Computed values

* bare β-Ga2O3(010), surface Ga atom (bonded to H and 3 O; 0.1 Å above the adsorbate-free surface's top heavy atom) beside reacted H2 (split into H (on Ga) and H (on O)), coverage 0.73 per nm²: HSE06 ΔSCF on r2SCAN+rVV10 geometries (remark: its lab check passed, but had no case like this; the surface is metastable, as it has a lower form; its calibration, in a metal, may not carry over; other products may be lower) Ga 2p3/2 binding energy (referenced to the vacuum level of the adsorbate-free surface, calibrated to one measured line) 1122.36 eV